reduced-density amorphous InGaZnO₄ (ρ = 5.53 g cm⁻³), Ga atom (bonded to 4 O at 1.83 to 1.88 Å), melt-quench model no. 8, without defects
functional: LAK on r2SCAN geometries
remark: such values missed their lab check; a learned potential made the glass
⁷¹Ga quadrupolar coupling constant C_Q: -10.5 MHz

amorphous Ga2O3, Ga atom (bonded to 4 O; 2.62 Å from the defect) at interstitial H (charge -1; as a hydroxyl; nearest metals Ga at 2.4 Å, Ga at 2.5 Å, Ga at 2.5 Å, Ga at 2.6 Å and Ga at 2.9 Å)
functional: LAK on r2SCAN geometries
remark: such values missed their lab check; a learned potential made the glass; metals trap two of the electrons, and in HSE06 such forms are almost never as stable as charge +1
⁷¹Ga quadrupolar coupling constant C_Q: 21.5 MHz

amorphous phase of In-Ga-Zn-O with 1:3:2 cation stoichiometry, Ga atom (bonded to 4 O; 3.58 Å from the defect) at interstitial H (charge -1; as H on metal; nearest metals In at 1.8 Å, Zn at 2.2 Å, Zn at 2.9 Å, Zn at 2.9 Å and Ga at 3.1 Å)
functional: r2SCAN
remark: such values missed their lab check; a learned potential made the glass; usually not the lowest form at this charge; includes a lasting rearrangement of the glass
⁷¹Ga quadrupolar coupling constant C_Q: 21.9 MHz
quadrupolar asymmetry parameter η_Q: 0.19